Crystal; Symmetry; Case; Theory; Remark; Relaxation volume (charge +1, Fermi level at the valence band top) [Å³]; Relaxation volume (charge +1, Fermi level at the conduction band bottom) [Å³]
zinc-blende ZnS; F-43m; Cl on S's site next to a vacancy of S, in its lowest form at each charge; HSE06; "energies and stresses disagree on it; not checked against measurements"; -6.2; 3.9